Calculated properties

GaIn2P3 in No. 156, ε_biax = -2.25% in the (0001) plane; r2SCAN; elastic strain energy: 12.41 meV atom⁻¹; ⟨σ_∥⟩ (tension positive): -3.770 GPa